r2SCAN predicts that Ga1 Ni1 Sr1 (P4/nmm, tetragonal) has a Drude plasma frequency of 3.78 eV, a root-mean-square Fermi velocity of 4.18 ×10⁵ m/s, a resistivity–mean free path product (ρλ) of 15.9 ×10⁻¹⁶ Ω m², a minimum plasma frequency of 2.86 eV, a maximum Drude plasma frequency of 4.17 eV and a best-axis ρλ of 13.0 ×10⁻¹⁶ Ω m².
r2SCAN predicts that In1 Pd2 Zn1 (P4/mmm, tetragonal) has a Drude plasma frequency of 7.00 eV, a root-mean-square Fermi velocity of 8.83 ×10⁵ m/s, a resistivity–mean free path product (ρλ) of 9.40 ×10⁻¹⁶ Ω m², a minimum plasma frequency of 6.69 eV, a maximum Drude plasma frequency of 7.58 eV and a best-axis ρλ of 9.30 ×10⁻¹⁶ Ω m².
r2SCAN predicts that Mg2 Ni3 Rh1 (P63/mmc, hexagonal) has a Drude plasma frequency of 3.83 eV, a root-mean-square Fermi velocity of 3.94 ×10⁵ m/s, a resistivity–mean free path product (ρλ) of 15.0 ×10⁻¹⁶ Ω m², a minimum plasma frequency of 2.53 eV, a maximum Drude plasma frequency of 4.34 eV and a best-axis ρλ of 11.6 ×10⁻¹⁶ Ω m².
r2SCAN predicts that Ir1 Ni3 (Pnma, orthorhombic) has a Drude plasma frequency of 3.60 eV, a root-mean-square Fermi velocity of 2.51 ×10⁵ m/s, a resistivity–mean free path product (ρλ) of 12.0 ×10⁻¹⁶ Ω m², a minimum plasma frequency of 2.97 eV, a maximum Drude plasma frequency of 4.52 eV and a best-axis ρλ of 8.79 ×10⁻¹⁶ Ω m².
r2SCAN predicts that Ca3 In3 Zn8 (Immm, orthorhombic) has a Drude plasma frequency of 4.68 eV, a root-mean-square Fermi velocity of 6.56 ×10⁵ m/s, a resistivity–mean free path product (ρλ) of 16.1 ×10⁻¹⁶ Ω m², a minimum plasma frequency of 4.14 eV, a maximum Drude plasma frequency of 5.51 eV and a best-axis ρλ of 11.8 ×10⁻¹⁶ Ω m².
r2SCAN predicts that Zr2CoCu (P4/mmm) has a Drude plasma frequency of 4.52 eV, a root-mean-square Fermi velocity of 4.42 ×10⁵ m/s, a resistivity–mean free path product (ρλ) of 11.7 ×10⁻¹⁶ Ω m², a minimum plasma frequency of 4.47 eV, a maximum Drude plasma frequency of 4.61 eV and a best-axis ρλ of 11.2 ×10⁻¹⁶ Ω m².
r²SCAN+rVV10 predicts that Nb6TeSe2 (C2/m) has a Drude plasma frequency of 2.55 eV, a root-mean-square Fermi velocity of 2.71 ×10⁵ m/s, a resistivity–mean free path product (ρλ) of 24.2 ×10⁻¹⁶ Ω m², a minimum plasma frequency of 1.70 eV, a maximum Drude plasma frequency of 2.89 eV and a best-axis ρλ of 19.7 ×10⁻¹⁶ Ω m².
r2SCAN gives Al1 Fe2 Si1 (P4/mmm, tetragonal) a Drude plasma frequency of 5.18 eV, a root-mean-square Fermi velocity of 4.19 ×10⁵ m/s, a resistivity–mean free path product (ρλ) of 8.56 ×10⁻¹⁶ Ω m², a minimum plasma frequency of 5.15 eV, a maximum Drude plasma frequency of 5.20 eV and a best-axis ρλ of 8.53 ×10⁻¹⁶ Ω m².
r2SCAN gives Bi1 Pd2 Sb1 (P-6m2, hexagonal) a Drude plasma frequency of 7.03 eV, a root-mean-square Fermi velocity of 9.80 ×10⁵ m/s, a resistivity–mean free path product (ρλ) of 10.1 ×10⁻¹⁶ Ω m², a minimum plasma frequency of 6.81 eV, a maximum Drude plasma frequency of 7.14 eV and a best-axis ρλ of 9.74 ×10⁻¹⁶ Ω m².
r2SCAN predicts that Ag1 Rh2 Y6 (Immm, orthorhombic) has a Drude plasma frequency of 1.36 eV, a root-mean-square Fermi velocity of 1.39 ×10⁵ m/s, a resistivity–mean free path product (ρλ) of 40.6 ×10⁻¹⁶ Ω m², a minimum plasma frequency of 1.23 eV, a maximum Drude plasma frequency of 1.50 eV and a best-axis ρλ of 34.6 ×10⁻¹⁶ Ω m².
r2SCAN gives Fe2Si (P4/mmm) a Drude plasma frequency of 3.88 eV, a root-mean-square Fermi velocity of 3.49 ×10⁵ m/s, a resistivity–mean free path product (ρλ) of 13.0 ×10⁻¹⁶ Ω m², a minimum plasma frequency of 2.94 eV, a maximum Drude plasma frequency of 4.28 eV and a best-axis ρλ of 11.0 ×10⁻¹⁶ Ω m².
r²SCAN+U gives Fe3 Ni2 O24 P6 Sn1 (R3, rhombohedral) a Drude plasma frequency of 0.78 eV, a root-mean-square Fermi velocity of 0.99 ×10⁵ m/s, a resistivity–mean free path product (ρλ) of 85.3 ×10⁻¹⁶ Ω m², a minimum plasma frequency of 0.51 eV, a maximum Drude plasma frequency of 0.89 eV and a best-axis ρλ of 69.9 ×10⁻¹⁶ Ω m².
r2SCAN gives Al6 Au1 Ni1 Y2 (P4mm, tetragonal) a Drude plasma frequency of 4.64 eV, a root-mean-square Fermi velocity of 6.59 ×10⁵ m/s, a resistivity–mean free path product (ρλ) of 16.0 ×10⁻¹⁶ Ω m², a minimum plasma frequency of 4.11 eV, a maximum Drude plasma frequency of 4.88 eV and a best-axis ρλ of 15.1 ×10⁻¹⁶ Ω m².
r²SCAN+rVV10 predicts that Bi2 Mg2 Zn1 (Ibam, orthorhombic) has a Drude plasma frequency of 2.30 eV, a root-mean-square Fermi velocity of 5.72 ×10⁵ m/s, a resistivity–mean free path product (ρλ) of 57.0 ×10⁻¹⁶ Ω m², a minimum plasma frequency of 1.92 eV, a maximum Drude plasma frequency of 2.68 eV and a best-axis ρλ of 42.8 ×10⁻¹⁶ Ω m².
r2SCAN predicts that Al4 Cu1 Rh1 Sr2 (Amm2, orthorhombic) has a Drude plasma frequency of 3.78 eV, a root-mean-square Fermi velocity of 5.30 ×10⁵ m/s, a resistivity–mean free path product (ρλ) of 19.5 ×10⁻¹⁶ Ω m², a minimum plasma frequency of 3.15 eV, a maximum Drude plasma frequency of 4.34 eV and a best-axis ρλ of 15.5 ×10⁻¹⁶ Ω m².
r2SCAN predicts that Fe4 In1 Ir2 Si1 (P-4m2, tetragonal) has a Drude plasma frequency of 4.12 eV, a root-mean-square Fermi velocity of 4.03 ×10⁵ m/s, a resistivity–mean free path product (ρλ) of 13.6 ×10⁻¹⁶ Ω m², a minimum plasma frequency of 4.10 eV, a maximum Drude plasma frequency of 4.13 eV and a best-axis ρλ of 12.7 ×10⁻¹⁶ Ω m².